DFT results

Crystal	System	Method	Remark	Result
amorphous InGaZnO4 cooled from the melt at 3 K/ps	In atom (bonded to 5 O; 2.60 Å from the defect) at interstitial H (charge +1; as a hydroxyl; nearest metals Ga at 2.4 Å, In at 2.6 Å, Zn at 2.7 Å, Zn at 2.7 Å and Ga at 2.9 Å)	LAK on r2SCAN geometries	such values missed their lab check, which had only other elements; a learned potential made the glass	indium-115 quadrupolar coupling C_Q -275 MHz
parallel bilayer of PtS2 on H-MoTe2 in AbA BcA stacking	atomic planes listed from the bottom, A/B/C for anions, layers strained to share one in-plane unit cell	rev-vdW-DF2 in Quantum ESPRESSO on VASP's geometries	not checked against measurements	potential step ΔV (upper minus lower vacuum) -470.4 mV
gas-phase dissociative electron attachment e⁻ + SiEtF → SiEt⁻ + F	-	CCSD(T)//ωB97X-D3(BJ)	not checked against measurements	0 K thermochemical limit for the reaction 5.40 eV
H-precovered GaN(000-1)	neutral Al atom on Ga's site, θ_H = 0.75 ML, cell area 1.05 nm²	ωB97M-V//r2SCAN+rVV10	r2SCAN+rVV10 missed its lab check	segregation energy from the sixth atomic layer to the second atomic layer, negative if favourable -0.02 eV; E_seg(6→4), negative = favourable 0.00 eV
gaseous ZrOBr2⁻	doublet, anion of: dibromooxozirconium	ωB97X-D3(BJ)	-	Zr Hirshfeld charge 0.29 e; O Hirshfeld charge -0.55 e; net charge on each Br atom from Hirshfeld population analysis -0.37 e; Hirshfeld Nα − Nβ for the Zr atom 0.95; Hirshfeld Nα − Nβ for the O atom 0.00; Hirshfeld ρs per Br atom 0.03
fluorinated bixbyite Y2O3(111), with 9.3 F per nm²	surface Y atom (bonded to 4 O and 2 F; 0.9 Å below the surface's top heavy atom)	r2SCAN+rVV10	one of several forms of this termination	shortest Y–O bond length 2.20 Å; maximum Y–O bond length 2.33 Å; shortest Y–F bond length 2.29 Å; maximum Y–F bond length 2.38 Å
thermal ALD of ruthenium on (0001)-oriented ruthenium by sequential exposure to Ru(dmpd)2 and N2O	doses: 10 Pa for 2 s then 100 Pa for 10 s, with 5 s purges, dmpd: 2,4-dimethylpentadienyl	a mean-field microkinetic model on optB88-vdW//rev-vdW-DF2 (worse than guessing on published processes)	this model missed its lab check; the model has no sink for the precursor's carbon, so any that stays limits growth; no sign that the precursor is stable	high-temperature end of the ALD window for a scan from 50 to 400 °C 400 °C
a 6-atom Ta cluster on Cu(111)	lowest form found, unreacted with the surface	RPBE	the same calculation in r2SCAN+rVV10 missed its lab check; a larger cell may hold a lower, longer shape; rests on an intact structure that is metastable against reacting with the surface	E_frag (3 + 3 atoms, fragments adsorbed) 2.97 eV
germanium replacing one silicon atom in the topmost atomic plane of the cobalt/silicon-terminated (100) surface of CoSi	-	r2SCAN+rVV10 on rescaled rev-vdW-DF2 geometries	the same calculation in rev-vdW-DF2 missed its lab check on pure metals; the slab may have a lower magnetic state	E_seg (vs. equivalent site 4.4 Å deep, negative when this site is preferred) -0.76 eV
fluorinated monoclinic HfO2(001), with 7.6 bridging F per nm²	recoil ejection of F from the surface, kick along the outward normal to the F atom, which has 2 F-Hf bonds to the surface and is outermost, 1.06 nm² cell at 0 K	r2SCAN+rVV10 on r2SCAN geometries	not checked against measurements	energy to remove a neutral F atom to infinity without relaxation 7.41 eV
aqueous conversion of [Fe(C3H4N2)(H2O)5]²⁺ (octahedral, quintet, ligand bound by 1 ring N, protonated at ring N) to [Fe(C3H4N2)(H2O)6]²⁺ (pentagonal bipyramidal, quintet, ligand bound by 1 ring N, protonated at ring N)	balanced by liquid water; ligand, in any protonation state: imidazole	r2SCAN-D4/SMD//B3LYP-D4 with no outer waters	not checked against measurements	Gibbs energy change under standard-state conditions at 25 °C 28.6 kJ/mol
a (001) superlattice of perovskite SrTiO3 and BaTiO3	1 and 3 cation planes in turn, stress-free, space group Cm	r2SCAN+rVV10	not checked against measurements	average bond length dav of Ba 2.824 Å; shortest bond distance involving barium 2.762 Å; effective number of neighbours coordinating barium 11.9; maximum deviation of barium from its ideal crystallographic position 0.12 Å; average bond length dav of Sr 2.761 Å; shortest bond distance involving strontium 2.667 Å
Si dangling bond back-bonded to two Si and one O near the Al2O3/Si(001) interface	0.6 Å into the Si from interface 1, the upper (001) face of Si against Al2O3, total charge +1, reaction: Si-H + H in a bond of the channel → bare Si + H2	HSE06	one path at one site in one model; an end point may not be fully relaxed; the path dips below its end; this method missed its lab check	energy of the final state with respect to the bare neutral dangling bond, a free H2 molecule and a hole at the silicon valence band maximum -0.35 eV
β-silicon carbide	Co atom occupying a Si lattice site, ground-state structure at each charge state q	DD-r2SCAN	not checked against measurements	(0/+1) defect level above the top of the valence band 1.12 eV; pressure coefficient of ε(+1/0) − EV 13 meV/GPa; d(EC − ET)/dp, +1/0 level -15 meV/GPa
In-doped wurtzite Ga0.75Sc0.25N with In on 8.33% of cation sites	cell and ions relaxed to zero stress, single Ga32Sc12In4N48 SQS cell	r2SCAN+rVV10	-	average volume per cation 24.63 Å3; c/a axial ratio 1.590; mean wurtzite internal parameter u 0.3835
vacant O site in amorphous In–Ga oxide (In:Ga = 3:1)	mean over sites, Fermi level at the conduction band minimum, against ½O2	HSE06	a learned potential made the glass; not checked against measurements	energy required to form the defect in charge state +2 2.57 eV